| compound | case | functional | remark | result |
|---|---|---|---|---|
| gas-phase protolysis Pt(CH3)3Cp + N2H4 → Pt(NH2NH)(CH3)3 + CpH | - | PBE0-D3(BJ)//ωB97X-D3(BJ) | the same calculation in ωB97M-V missed its lab check on activation energies; the saddle lies below the separated products | activation enthalpy at 298 K (from separated reactants, singlet path) 73.9 kJ/mol |
| Ru(0001) with hcp-site O at one-quarter-monolayer coverage in a (2×2) arrangement | band of the torsion of CH3 bonded to N (3 modes per cell) at the reacting site after the step Hf(NMe2)4 → Hf(NMe2)3* + NMe2*, cell area 1.0 nm² | rev-vdW-DF2 | such values missed their lab check in r2SCAN+rVV10; the product may have lower forms | harmonic wavenumber (intensity-weighted mean) 325 cm-1 |
| the aqueous cleavage of the Si-C bond of Si(OH)3-CH2SiH3 (a cluster model of SiC or SiCO) by water | 6 further explicit waters, in pure water, associative path | ωB97M-V/C-PCM//B3LYP-D4 | this method missed its lab check; the change with temperature is unreliable | log10 of the Eyring rate per bond in s⁻¹ (80 °C, in pure water) -16.2; log10 of the Eyring rate per bond in s⁻¹ (160 °C, in pure water) -12.8 |
| cubic SrTiO3 (Pm-3m) with Cl on 2.08% of the O sites (1.0×10²¹ cm⁻³) | periodic array of neutral dopants, at the undoped r2SCAN lattice, no spin-orbit coupling | TASK on r²SCAN geometries | not checked against measurements; forms that distort the whole host were lower | dopant scattering potential for electrons (rms matrix element times cell volume, between states 0.80 Å⁻¹ apart and 0.09 eV from the band edge) 9 eV Å³ |